Calculated properties

formula	space group	case	theory	remark	hole mass (harmonic mean over directions) [m_e]
copper indium bromide (CuInBr₄)	C2/m	P = 1 GPa	PBE+D3(BJ)	doubtful	1.791